1. trigonal Mg14Ti7O12N9 [P-3m1]: r²SCAN visible light transmittance of a film 200 nm thick 14 %, optical reflectance for 555 nm light 10 %